DFT results

Compound  Functional  Remark  Result  experiment
MgCu2 (111)/ZrSe2 (0001) interface  r²SCAN+rVV10  -  shortest film–substrate distance 2.46 angstrom; interface dipole -1.28 eV  -
PdGa5–AlAs (110) interface  DFT-r2SCAN  -  interface energy E_int 0.70 J/m2  -
Tl (0001)/1L TiS3 junction  r²SCAN+rVV10 with HSE06 band edges  this method failed a lab check: a barrier's change between two contacts, against spectra  n-SBH 0.173 eV; p-SBH 0.942 eV  -
Zr (10-10)/4H SiC (11-20) interface  r²SCAN+rVV10  -  shortest film–substrate distance 2.16 angstrom; interface dipole -0.85 eV  -
ZnTe (110) grown on GaSb (110)  r²SCAN+rVV10 with dielectric-dependent hybrid r²SCAN band edges  this method missed its lab check  conduction band discontinuity ΔE_c (positive if higher in ZnTe) 0.85 eV  the interface of GaSb with ZnTe: conduction band offset 1.25 eV (ZnTe's edge is the higher, (110) face, crystalline ZnTe on GaSb(110), photoemission)
AlSb/AlAs1−xSbx (x = 0.8125) interface on a (001) Al0.5625Ga0.4375Sb substrate  HSE06+SOC  -  conduction band discontinuity ΔE_c (positive if higher in AlAs0.1875Sb0.8125) -0.165 eV; valence band discontinuity ΔE_v (positive if higher in AlSb) 0.058 eV; calculated bandgap of AlSb 1.505 eV; calculated bandgap of AlAs0.1875Sb0.8125 1.397 eV  -
TaPd3–AlAs (110) interface  r²SCAN with HSE06 band edges  this method failed its lab check  n-SBH 0.86 eV; p-SBH 1.13 eV  -
ScPt–CdS (000-1) interface  r²SCAN with HSE06 band edges  this method failed its lab check  n-SBH 0.56 eV; p-SBH 1.61 eV  -